Simulation summary

monoclinic hafnium(IV) oxide [P2₁/c, no. 14], W interstitial (Wᵢ), net spin 1 μB at charge +5 and 0 μB at charge +4 / DD-r2SCAN (remark: the spin is unsure; an unsure charge correction; such values missed their lab check) / spectral width of the emission at T = 0 K (e⁻ capture, initial q = +5) 0.50 eV
rhombohedral lanthanum aluminium oxide [R3̄c, no. 167], Co substituting for Al (Co_Al), net spin 0 μB at charge 0 and 1 μB at charge -1, in a metastable form at charge -1 / DD-r2SCAN (remark: a lower electronic state was found; such values missed their lab check) / spectral width of the emission at T = 0 K (e⁻ capture, initial q = 0) 0.70 eV / PL FWHM (0 K, hole capture, initial charge -1) 0.65 eV
diamond cubic elemental silicon [Fd3̄m, no. 227], C interstitial neighboring substitutional Au (Cᵢ–Au_Si), net spin 2 μB at charge +1 and 1 μB at charge 0 / r²SCAN (remark: the same atoms are lower as another defect; the spin is unsure; such values missed their lab check) / spectral width of the emission at T = 0 K (e⁻ capture, initial q = +1) 0.09 eV
monoclinic ZrO2 [P21/c], As on Zr's site, net spin 1 μB at charge -2 and 0 μB at charge -3 / HISS (remark: one charge is never the lowest (negative U); the same atoms are lower as another defect; a lower electronic state was found; the host also self-traps holes; such values missed their lab check) / PL FWHM (0 K, hole capture, initial charge -3) 0.52 eV
cubic yttrium sesquioxide [Ia3̄, no. 206], Ni substituting for Y (Ni_Y), on the Y site with 6 O neighbours at a mean 2.28 Å, net spin 1 μB at charge 0 and 2 μB at charge -1 / r²SCAN (remark: such values missed their lab check) / spectral width of the emission at T = 0 K (e⁻ capture, initial q = 0) 0.59 eV
4H-carborundum, C self-interstitial neighboring S substituting for C (Cᵢ–S_C), on the quasi-cubic site of C, net spin 1 μB at charge +3 and 0 μB at charge +2, in a metastable form at charge +2 / r²SCAN (remark: the pair isn't bound at some charges; such values missed their lab check) / spectral width of the emission at T = 0 K (e⁻ capture, initial q = +3) 0.28 eV
diamond-cubic germanium [Fd3̄m, no. 227], single vacancy neighboring substitutional In (Va_Ge–In_Ge), net spin 0 μB at charge -1 and 1 μB at charge -2 / DD-r2SCAN (remark: it has rearranged away from the named sites; the spin is unsure; depends on the cell's size; such values missed their lab check) / spectral width of the emission at T = 0 K (e⁻ capture, initial q = -1) 0.04 eV / PL FWHM (0 K, hole capture, initial charge -2) 0.04 eV
hafnium zirconate (HfZrO₄) [Pc, no. 7], vacant O site neighboring Sc substituting for Hf (Va_O–Sc_Hf), on the O site with 2 Hf + 1 Zr neighbours at a mean 2.11 Å, net spin 0 μB at charge +1 and 1 μB at charge 0 / DD-r2SCAN (remark: such values missed their lab check) / spectral width of the emission at T = 0 K (e⁻ capture, initial q = +1) 0.50 eV
alpha-aluminum(III) oxide, vacant O site neighboring La substituting for Al (Va_O–La_Al), net spin 1 μB at charge -1 and 0 μB at charge -2 / HSE06 (remark: the spin is unsure; such values missed their lab check) / PL FWHM (0 K, hole capture, initial charge -2) 0.66 eV
wurtzite aluminium nitride [P6₃mc, no. 186], vacant Al site neighboring Ca substituting for Al (Va_Al–Ca_Al), net spin 1 μB at charge +1 and 0 μB at charge 0 / HISS (remark: the same atoms are lower as another defect; such values missed their lab check) / spectral width of the emission at T = 0 K (e⁻ capture, initial q = +1) 0.58 eV / PL FWHM (0 K, hole capture, initial charge 0) 0.52 eV
antiferrodistortive strontium titanium trioxide, Hg substituting for Ti (Hg_Ti), net spin 0 μB at charge 0 and 1 μB at charge -1, in a metastable form at charge 0 / HISS (remark: one charge is never the lowest (negative U); depends on the cell's size; may include a distortion of the host itself; such values missed their lab check) / spectral width of the emission at T = 0 K (e⁻ capture, initial q = 0) 0.62 eV
zinc-blende CdTe [F-43m], Os on Cd's site, net spin 2 μB at charge 0 and 3 μB at charge -1 / HSE06 (remark: the spin is unsure; a lower electronic state was found; such values missed their lab check) / PL FWHM (0 K, hole capture, initial charge -1) 0.11 eV
β-trisilicon tetranitride, O interstitial neighboring the O interstitial (Oᵢ–Oᵢ), net spin 1 μB at charge -1 and 0 μB at charge -2 / DD-r2SCAN (remark: such values missed their lab check) / spectral width of the emission at T = 0 K (e⁻ capture, initial q = -1) 0.60 eV / PL FWHM (0 K, hole capture, initial charge -2) 0.61 eV
A-type lanthanum sesquioxide, Si substituting for La (Si_La), net spin 0 μB at charge +1 and 1 μB at charge 0 / DD-r2SCAN (remark: one charge is never the lowest (negative U); depends on the cell's size; the host also self-traps holes; such values missed their lab check) / PL FWHM (0 K, hole capture, initial charge 0) 0.47 eV
C-type scandium sesquioxide, N substituting for O (N_O), net spin 1 μB at charge +4 and 2 μB at charge +3, in a metastable form at charge +3 / DD-r2SCAN (remark: it has rearranged away from the named sites; one charge is never the lowest (negative U); such values missed their lab check) / spectral width of the emission at T = 0 K (e⁻ capture, initial q = +4) 0.56 eV / PL FWHM (0 K, hole capture, initial charge +3) 0.58 eV
diamond (carbon), substitutional Y (Y_C), net spin 1 μB at charge 0 and 0 μB at charge -1 / HSE06 (remark: such values missed their lab check) / spectral width of the emission at T = 0 K (e⁻ capture, initial q = 0) 0.21 eV
zinc blende gallium monoarsenide [F4̄3m, no. 216], W interstitial (Wᵢ), net spin 3 μB at charge +3 and 2 μB at charge +2 / HSE06 (remark: such values missed their lab check) / spectral width of the emission at T = 0 K (e⁻ capture, initial q = +3) 0.12 eV
β-gallium sesquioxide, P substituting for O (P_O), on the O site with 3 Ga neighbours at a mean 1.91 Å, net spin 1 μB at charge +2 and 0 μB at charge +1, in a metastable form at charge +1 / HISS (remark: one charge is never the lowest (negative U); such values missed their lab check) / spectral width of the emission at T = 0 K (e⁻ capture, initial q = +2) 0.53 eV
wurtzite gallium mononitride, vacant N site neighboring O substituting for N (Va_N–O_N), net spin 1 μB at charge +1 and 0 μB at charge 0 / r²SCAN (remark: such values missed their lab check) / PL FWHM (0 K, hole capture, initial charge 0) 0.39 eV
zinc-blende SiGe [F-43m], C on Si's site next to a vacancy of Ge, an ordered alloy, net spin 1 μB at charge -1 and 0 μB at charge -2 / r²SCAN (remark: the same atoms are lower as another defect; such values missed their lab check) / PL FWHM (0 K, hole capture, initial charge -2) 0.14 eV
cubic zinc monosulfide, vacant S site (Va_S), net spin 0 μB at charge +2 and 1 μB at charge +1 / HISS (remark: one charge is never the lowest (negative U); such values missed their lab check) / spectral width of the emission at T = 0 K (e⁻ capture, initial q = +2) 0.25 eV / PL FWHM (0 K, hole capture, initial charge +1) 0.32 eV
argutite (germanium(IV) oxide), N substituting for O (N_O), net spin 1 μB at charge 0 and 0 μB at charge -1 / HISS (remark: such values missed their lab check) / PL FWHM (0 K, hole capture, initial charge -1) 0.66 eV